{"formula": "Ga6N3As2Sb", "sg": "Cm, No. 8", "xc": "SOGGA", "remark": "doubtful: it includes the strain energy of another functional's geometry", "formation energy [eV atom⁻¹]": -0.13}
{"formula": "In6BAsP2Sb4", "sg": "Cm, No. 8", "xc": "r²SCAN", "formation energy [eV atom⁻¹]": -0.08}
{"formula": "Sn3Co2Y3", "sg": "C2/m, No. 12", "xc": "OFR2", "remark": "doubtful: it includes the strain energy of another functional's geometry", "formation energy [eV atom⁻¹]": -0.52}
{"formula": "PdMnO4", "sg": "C2/m, No. 12", "xc": "HSE06+D3(BJ)", "remark": "doubtful: it includes the strain energy of another functional's geometry", "formation energy [eV atom⁻¹]": -0.89}
{"formula": "SnIn2GeSe4", "sg": "P2/m, No. 10", "xc": "r²SCAN", "formation energy [eV atom⁻¹]": -0.38}
{"formula": "Ti4TaAl5", "sg": "P4/mmm", "xc": "HSE", "remark": "doubtful: it includes the strain energy of another functional's geometry", "formation energy [eV atom⁻¹]": -0.43}
{"formula": "CoPdRu", "sg": "P3m1, No. 156", "xc": "GGA-PBEsol", "formation energy [eV atom⁻¹]": 0.11}
{"formula": "LiClF", "sg": "I4/mmm, No. 139", "xc": "PBEsol+D3", "formation energy [eV atom⁻¹]": -1.97}
{"formula": "Al4Mn", "sg": "I4/m, No. 87", "measured": "Al4Mn (phase not stated): formation enthalpy = -20.6 kcal/mol (298 K)", "xc": "PET-OMat-S (machine-learned potential)", "formation energy [eV atom⁻¹]": -0.15}
{"formula": "ZnMoN2", "sg": "P-6m2", "xc": "LDA", "remark": "doubtful: it includes the strain energy of another functional's geometry", "formation energy [eV atom⁻¹]": -0.32}
{"formula": "NiPt2Zr3", "sg": "P21/m, No. 11", "xc": "r²SCAN", "formation energy [eV atom⁻¹]": -0.95}
{"formula": "IrKS2", "sg": "P63/mmc, No. 194", "xc": "GGA-PBEsol", "formation energy [eV atom⁻¹]": -0.78}
{"formula": "C6H4F4Br2N2", "sg": "P-1, No. 2", "xc": "LDA", "remark": "doubtful: it includes the strain energy of another functional's geometry", "formation energy [eV atom⁻¹]": -0.56}
{"formula": "ZnAuY", "sg": "Pnma, No. 62", "xc": "r2SCAN+SOC", "remark": "doubtful: it includes the strain energy of another functional's geometry", "formation energy [eV atom⁻¹]": -0.79}
{"formula": "CoPd4RuSi3", "sg": "Amm2, No. 38", "xc": "optB86b-vdW", "remark": "doubtful: it includes the strain energy of another functional's geometry", "formation energy [eV atom⁻¹]": -0.50}
{"formula": "Bi3Hg4K", "sg": "P4/mmm, No. 123", "xc": "PET-OMat-S (machine-learned potential)", "formation energy [eV atom⁻¹]": -0.05}
{"formula": "PbSn3Rh2", "sg": "Fmm2, No. 42", "xc": "rMS-RPBEl", "formation energy [eV atom⁻¹]": -0.35}
{"formula": "Co3Mo2", "sg": "R-3m, No. 166", "xc": "r²SCAN", "formation energy [eV atom⁻¹]": 0.18}
{"formula": "AgCoW2", "sg": "Pmm2, No. 25", "xc": "GGA-PBEsol", "formation energy [eV atom⁻¹]": 0.45}
{"formula": "Al4Cu2AgIr", "sg": "P3m1, No. 156", "xc": "rSCAN", "remark": "doubtful: it includes the strain energy of another functional's geometry", "formation energy [eV atom⁻¹]": -0.39}
{"formula": "TiCaCl6", "sg": "R-3, No. 148", "xc": "SCAN+rVV10", "formation energy [eV atom⁻¹]": -2.18}
{"formula": "C18H12Cl4", "sg": "P-1, No. 2", "xc": "HSE06+D3(BJ)", "remark": "doubtful: the cell isn't fully relaxed", "formation energy [eV atom⁻¹]": -0.03}
{"formula": "CoTaTi2", "sg": "I4/mmm, No. 139", "xc": "r²SCAN", "remark": "doubtful: it includes the strain energy of another functional's geometry", "formation energy [eV atom⁻¹]": -0.07}
{"formula": "AlAgTi", "sg": "P63/mmc, No. 194", "xc": "PET-OMat-S (machine-learned potential)", "formation energy [eV atom⁻¹]": -0.18}